DFT results

Task: estimate the r²SCAN result for HfZrSnC in P-6m2 (remark: metallic, and in good metals electrons carry most of the heat).
Answer: carrier thermal conductivity at 300 K according to the Wiedemann–Franz law 39 W m⁻¹ K⁻¹, ratio of bulk to shear moduli (K/G) 1.58, longitudinal wave velocity 5.28 km s⁻¹, shear-wave speed cs 3.10 km s⁻¹, average acoustic velocity 3.43 km s⁻¹, Debye temperature 392 K and lower limit of lattice thermal conductivity 0.94 W m⁻¹ K⁻¹